According to harmonic transition-state theory on RPBE//rev-vdW-DF2, the reaction CH3OH* → CH2OH* + H* on Ir(111) precovered with 1.9 (EtCp) per nm² (1.61 nm² cell) (remark: any barrier to entering the layer is left out) has a log10 of the reaction probability per collision from the gas (300 °C, if the layer doesn't block it) of -11.8.

According to harmonic transition-state theory on r²SCAN+rVV10//rev-vdW-DF2, the reaction Ru(dmpd)2* → Ru(dmpd)* + dmpd* on Ru(0001) precovered with 3.8 NH per nm² (1.59 nm² cell, dmpd: 2,4-dimethylpentadienyl) (remark: the same calculation in rev-vdW-DF2 missed its lab check on clean surfaces' barriers; the path may rise further; any barrier to entering the layer is left out; only an estimate, as no saddle converged; may be too fast, as any rise to the separated fragments isn't counted) has a log10 of the reaction probability per collision from the gas (300 °C, if the layer doesn't block it) of 0.0.